compound; symmetry; method; volume per atom [Å3/atom]
rhombohedral Ru₄Nb₃C₆; R3̄m, No. 166; DFT-r2SCAN; 11.5